DFT results

Crystal; Space group; Case; Method; Remark; Calculated smallest direct gap [eV]; observed
wurtzite CdSe; P63mc; -0.5% uniaxial strain along [0001]; HSE06@PBE; -; 1.321; unstrained CdSe (P63mc): band gap 1.7 eV (300 K)
CsGeCl3; R3m; -; GGA-PBEsol; -; 1.194; -
GeSb2Te4 (GST124); -; 2D slab; HSE06@PBE; -; 1.097; -
ordered WSe1.5S0.5; -; 2D slab, +2% biaxial strain in its plane; GFN1-xTB (tight binding); -; 1.778; -
CdHgZnSe3; P3m1; -; HSE03; doubtful: differences from other cells or methods may come from unequal k-meshes, smearings or other settings; 0.738; -
ordered Mg0.625Cd0.375S; P222; -; HSE06 hybrid DFT; -; 3.527; -
vacancy-ordered double perovskite rubidium hafnium chloride; -; -; WC; -; 4.106; -
ordered Cd0.5Zn0.5F2; Cmmm; at 12 GPa; HSE06@PBE; -; 5.398; -
Zn2HfSiO6; R3; -; PBE0@PBE; -; 5.908; -
HfZrTi2O8; C222; -; HSE06 hybrid DFT; -; 3.700; -
CaCeAl2O6; R32; at 2 GPa; PBEsol+U; -; 1.698; -
In3GaSe2S2; P3m1; -; HSE06@PBE; -; 1.302; -
In5AlP6; Cm; -1% uniaxial strain along [001]; HSE06@PBE; -; 1.697; -
Pb2ZrSnO6; R3m; -; HSE06@PBE; -; 4.111; -
Sr2TiZrO6; I4/m; -; GGA-PBEsol; -; 2.551; -
Cd6S4TeSe; R3; -; HSE06@PBE; -; 1.615; -
Ba2SrTi3O9; Cmmm; at 4 GPa; PBE+U; -; 2.466; -
PbZnSnSe4; I-4; +2% uniaxial strain along [001], other dimensions held; GGA-PBEsol; -; 1.151; -
PbFCl-type SrFCl; -; -1.2% biaxial strain in the (001) plane; HSE06@PBE; -; 7.295; -
Sc2TaBiO8; I-4; on the lattice of Sc2TaNbO8; r²SCAN+rVV10; -; 2.267; -
Na2Mg2CS; P4mm; +0.75% biaxial strain in the (001) plane; GGA-PBEsol; -; 0.841; -
K2Ge2Cl3Br3; P-4m2; -; HSE06@PBE; -; 0.793; -
Sr2AlNbO6 (strontium aluminum niobate); P4/mmm; +1.6% biaxial strain in the (001) plane; GLLB-SC; -; 2.655; -
Cd3In2SiO8; Cm; -; r2SCAN meta-GGA; -; 1.159; -
Ba4HfZrTi2O12; Amm2; +2% biaxial strain in the (100) plane; HSE06 hybrid DFT; -; 3.906; -
CsBiNb2O7; P4/mmm; -; HSE06@PBE; -; 4.090; -
wurtzite zinc oxide; -; +1.5% biaxial strain in the (0001) plane; GW (G0W0 from PBE); -; 2.043; unstrained ZnO (P63mc): band gap 3.44 eV
rock salt magnesium selenide; Fm-3m; -0.75% uniaxial strain along [110]; GW (G0W0 from PBE); -; 3.628; unstrained MgSe (zincblende, F-43m): band gap 4.0 eV
Bi2Ga2As3Br3; -; sheet; r²SCAN+rVV10; -; 1.103; -
ordered W0.25Mo0.75Se2; P-6m2; +1.5% biaxial strain in the (0001) plane; PBE0@PBE; -; 2.450; -
TiSi3O8; C2/m; -; vdW-DF2; -; 1.617; -
MgCdZnO3; P3m1; -3% biaxial strain in the (0001) plane, other dimensions held; DFT-LDA; -; 1.241; -